α-Al<sub>2</sub>O<sub>3</sub>, Ga<sub>Al</sub>–Hf<sub>Al</sub> complex, 0 charge state, S = 1/2, symmetry close to C3 by hybrid DFT (HSE06) (remark: this charge is never the stable one) => total spin population on the Al atoms 0.02 electrons, total spin population on the Ga atoms 0.33 electrons, total spin population on the Hf atoms 0.22 electrons, total spin population on the O atoms 0.43 electrons
wurtzite AlN (P63mc), Ge on Al's site next to Li on Al's site, charge +1, spin 1, about C1 symmetry by r²SCAN on HSE06 geometries (remark: the ground state is unsure) => total spin population on the Al atoms 0.00 electrons, total spin population on the Ge atoms 0.00 electrons, total spin population on the Li atoms 0.06 electrons, total spin population on the N atoms 1.94 electrons
HfZrO<sub>4</sub> (Pc), Al<sub>Zr</sub>–Ta<sub>Hf</sub> complex, polar orthorhombic polymorph, (001) planes occupied alternately by hafnium and zirconium, defect with net charge -1, electron spin 1/2 and symmetry close to C1 by DD-PBE0 on HSE06 geometries => total spin population on the Al atoms 0.00 electrons, total spin population on the Hf atoms 0.04 electrons, total spin population on the O atoms 0.24 electrons, total spin population on the Ta atoms 0.67 electrons, total spin population on the Zr atoms 0.05 electrons
diamond-cubic Ge (Fd-3m), Al on Ge's site next to S on Ge's site, at the measured lattice, charge 0, spin 1/2, about C3v symmetry by r²SCAN on HSE06 geometries (remark: the cell is far too small for this state; sensitive to the k-mesh) => total spin population on the Al atoms 0.01 electrons, total spin population on the Ge atoms 0.93 electrons, total spin population on the S atoms 0.06 electrons
hexagonal BN, Al<sub>B</sub>–O<sub>N</sub> complex, experimental lattice parameters, q = 0, S = 1/2, approximately Cs symmetry by PBEsol on HSE06 geometries => total spin population on the Al atoms 0.25 electrons, total spin population on the B atoms 0.44 electrons, total spin population on the N atoms 0.26 electrons, total spin population on the O atoms 0.05 electrons
bixbyite In<sub>2</sub>O<sub>3</sub>, Al<sub>In</sub>–Al<sub>In</sub> complex, S = 1/2 center of charge +1 and roughly C1 symmetry, on one In site coordinated by 6 O at 2.18 Å on average and another by 6 O at 2.19 Å on average by r²SCAN on HSE06 geometries => total spin population on the Al atoms -0.01 electrons, total spin population on the In atoms -0.01 electrons, total spin population on the O atoms 1.02 electrons
B1 MgO, Al<sub>Mg</sub>–Sc<sub>Mg</sub> complex, net charge +1, spin state S = 1/2, defect symmetry ~C2v by DD-PBE0 on HSE06 geometries => total spin population on the Al atoms 0.01 electrons, total spin population on the Mg atoms 0.08 electrons, total spin population on the O atoms 0.19 electrons, total spin population on the Sc atoms 0.72 electrons
rutile GeO<sub>2</sub>, Al<sub>Ge</sub>–N<sub>O</sub> complex, +1 charge state, S = 1/2, symmetry close to C1 by PBEsol on HSE06 geometries (remark: this charge is never the stable one) => total spin population on the Al atoms 0.00 electrons, total spin population on the Ge atoms 0.01 electrons, total spin population on the N atoms 0.69 electrons, total spin population on the O atoms 0.30 electrons
wurtzite GaN (P6<sub>3</sub>mc), Al<sub>Ga</sub>–Mn<sub>Ga</sub> complex, -1 charge state, S = 5/2, symmetry close to C1 by r²SCAN on HSE06 geometries => total spin population on the Al atoms 0.01 electrons, total spin population on the Ga atoms 0.12 electrons, total spin population on the Mn atoms 4.48 electrons, total spin population on the N atoms 0.39 electrons
hexagonal La<sub>2</sub>O<sub>3</sub> (P-3m1), Al<sub>La</sub>–N<sub>O</sub> complex, net charge 0, electron spin 1/2, host O site with 6 bonds to La averaging 2.73 Å, symmetry close to Cs by DD-PBE0 on HSE06 geometries (remark: this charge is never the stable one) => total spin population on the Al atoms 0.00 electrons, total spin population on the La atoms 0.05 electrons, total spin population on the N atoms 0.88 electrons, total spin population on the O atoms 0.07 electrons
zircon-type ZrSiO<sub>4</sub>, Al<sub>Si</sub>–H<sub>i</sub> complex, -1 charge state, S = 1/2, symmetry close to C1 by DD-PBE0 on HSE06 geometries (remark: this charge is never the stable one) => total spin population on the Al atoms 0.00 electrons, total spin population on the H atoms 0.02 electrons, total spin population on the O atoms 0.21 electrons, total spin population on the Si atoms 0.02 electrons, total spin population on the Zr atoms 0.75 electrons